[r2SCAN ΔSCF on HSE06+D3(BJ) geometries] amorphous HfO2 film on a monolayer of WS2, W atom (bonded to 5 S at 2.37 to 2.42 Å; 2.4 Å from the defect's centre; 3.0 Å into the monolayer WS2 from the other interface) at an S vacancy (charge -1; spin moment 1 μB; 1.5 Å into the monolayer WS2 from the interface) in a stack (remark: atoms' shifts narrowly missed their lab check; one small model of the interface; the mean of any spin-split line): core-level W 4f binding-energy shift (relative to the same atom without the defect) = -0.85 eV
[r2SCAN ΔSCF] 2H-molybdenum disulphide, C(S)-W(Mo) pair, 2H polytype, at the measured lattice, charge 0, atom: W with 1 C at 2.02 Å and 5 S at 2.40 to 2.44 Å, part of the defect (remark: such values missed their lab check, which had only other elements): core-level W 4f binding-energy shift (relative to W on Mo's site at charge 0) = -0.17 eV, initial-state part of the W 4f shift (relative to W on Mo's site at charge 0) = -0.20 eV, final-state (screening) part of the W 4f shift (relative to W on Mo's site at charge 0) = 0.03 eV
[LAK ΔSCF on r2SCAN geometries] m-HfO2(010) between two W(110) contacts (5.6 extra O/nm²), W atom (bonded to 2 O at 1.96 to 2.19 Å and 8 W at 2.71 to 3.31 Å; bonded to the added O; in the electrode's outer plane) at interstitial O (1.3 Å outside the electrode's outer plane) in a stack (remark: atoms' shifts narrowly missed their lab check; one small model of the interface): core-level W 4f binding-energy shift (relative to the same atom without the defect) = 0.38 eV